Compound  Space group  Case  Method  Remark  Result
monoclinic ZrO2  P21/c  Ti on Zr's site  r²SCAN  the spin is unsure  unpaired electrons (charge 0) 0.0; unpaired electrons (charge -1) 1; unpaired electrons (charge -2) 2; local moment on the Ti atom (charge -1, in its PAW sphere) 0.86 μB; local moment on the Ti atom (charge -2, in its PAW sphere) 1.35 μB
monoclinic HfO$_{2}$  -  W in an interstitial position, charge -3, spin 1/2, about C1 symmetry, nucleus: Hf with 7 O at 2.06 to 2.35 Å and 1 W at 2.73 Å, 2.73 Å from the atom with the most spin  PBEsol on HSE06 geometries  this charge is never the stable one  net spin on the atom (in its Voronoi cell) 0.030 electrons
hydroxylated (0001) surface of α-Al$_{2}$O$_{3}$ with a bridging OH coverage of 15.3 per nm²  -  ordered monolayer of the aminosilane C16H21NSi (O-H* + R-SiMe2(NMe2) → O-SiMe2R* + HNMe2, R = biphenyl-4-yl), molecular coverage 2.04 nm⁻², 2 per periodic cell  optB88-vdW on rev-vdW-DF2 geometries  this kind of calculation missed its lab check; such changes were mostly too negative  change in work function on coating (the step in the vacuum level, with no band bending) 0.48 eV
an isolated pair of neutral Ni and Kr atoms  -  lowest electronic state found, spin-unrestricted  scalar-relativistic ωB97M-V  unlike r2SCAN's  net number of unpaired spins (0.5 Å apart) 0.00